Computed values

At the a learned potential, on a structure that the potential relaxed and DFT didn't level, Ba<sub>4</sub>Ta<sub>2</sub>Nb<sub>4</sub>O<sub>13</sub> (#139) shows a volume of the MLFF-optimized structure without DFT optimization of 14.03 Å³ per atom, a MLIP formation energy (MLIP-relaxed structure, no DFT relaxation) of -2.956 eV/atom and a ΔE<sub>MLIP</sub> vs. competing phases (MLIP-relaxed, not DFT-relaxed) of 37 meV/atom.